Cd3ZnTe3S in R3m was studied in PET-MAD-S 1.6+D3(BJ) (machine-learned potential), where its volume equals 30.2 Å³ per atom.
Experiment gives CdTe (cubic, F-43m) an electron affinity of 4.28 eV. Within r²SCAN, the (110) surface plane of zinc-blende CdTe (18.4 Å thick film) is found to have an electron affinity of 3.86 eV.